DFT results

1. non-crystalline In–Ga–Zn oxide with [In]:[Ga]:[Zn] = 1:3:2, Zn atom (bonded to 3 O; 3.74 Å from the defect) at interstitial H (charge +1; as a hydroxyl; nearest metals Ga at 2.4 Å, Zn at 2.6 Å, In at 2.6 Å, Ga at 2.7 Å and Zn at 2.9 Å): r²SCAN (remark: such values missed their lab check; a learned potential made the glass) ⁶⁷Zn quadrupole coupling constant (C_Q) 51.8 MHz, asymmetry η_Q of the quadrupole coupling tensor 0.27
2. clean W(110), H2O adsorbed on a full inhibitor layer of 3-hexyne (bound by hexyne → C6H9* + ½ H2; 3.4 per nm²), 1.48 nm² cell: transition-state theory on r2SCAN+rVV10 (remark: this method missed its lab check on layers' densities and losses) log10 k_des (k_des in s⁻¹) for desorption of the intact molecule at 150 °C 12.6
3. single Ga atom on free-standing ML 1T-PtS2 with a top-bottom S vacancy pair at the shortest possible separation: rev-vdW-DF2 on r2SCAN+rVV10 geometries (remark: not checked against measurements; the empty opening is metastable; leaving the opening costs more) barrier to cross the sheet from its most stable binding site 1.25 eV
4. diffusion of the W self-interstitial in bulk C11b WSi2: RPBE (remark: not checked against measurements; a path might leave an antisite behind) activation energy for migration 1.55 eV